First-principles data

V2Ru2Pt3Au (Fmmm) / LDA (remark: doubtful: it includes the strain energy of another functional's geometry) / energy of mixing ΔE_mix (reference states: VRuPt2 and VRuAu2, both in space group P4/mmm) 30.37 meV per atom